First-principles data

Task: estimate the dielectric-dependent r2SCAN hybrid on r2SCAN geometries result for W on Si's site at the C core of the 90° Shockley partial in SiC (space group F-43m) (Burgers vector 1/6⟨112⟩, line along ⟨110⟩, glide plane (111), core structure: glide set, with the double-period reconstruction, one defect per 12.3 Å of line) (remark: the same calculation in r2SCAN missed its lab check in Si).
Answer: defect–dislocation binding energy at midgap E_F, q = 0 at the core and q = +1 in the bulk, positive for attraction 1.65 eV